First-principles data

## monoclinic Na3PuS4 [#13]
HSE06 hybrid DFT results
computed direct gap Eg^dir: 0.98 eV

## orthorhombic Zr2TiAu [#40]
r2SCAN meta-GGA results
Ti spin moment magnitude (with SOC): 0.56 Bohr magnetons

## Ta4Nb2Mo [P-1]
r2SCAN meta-GGA results
volume-normalized absorption cross section of a small nanosphere in water (400–700 nm): 14 μm²/μm³
volume-normalized absorption cross section of a small nanosphere in water (700–1350 nm): 4.9 μm²/μm³

## monoclinic Rb2Ra2O3 [#12]
r2SCAN+rVV10 results
first-neighbor distance r(Ra–O): 2.55 angstrom
first-neighbor distance r(Rb–O): 2.81 angstrom